Calculated properties

formula	symmetry	case	functional	remark	surface energy [J/m2]	observed
TaSiAs	P4/nmm	(100) surface, 5.2 Å film	rVV10	doubtful: it includes the strain energy of another functional's geometry	2.0	-
hexagonal close-packed Zn(10-10) slab	-	9.1 Å film	PBE+D4	doubtful: it includes the strain energy of another functional's geometry	1.0	Zn (P63/mmc): mean surface energy = 0.83 J/m² (solid-vapor, at the melting point)